Computed values

Within vdW-DF2, a Te_S center (site 1 of 3) in Zn2SSe [Cm] (1/9 substitution) (remark: doubtful: it includes the strain energy of another functional's geometry) is found to have a substitution energy of 1.09 eV.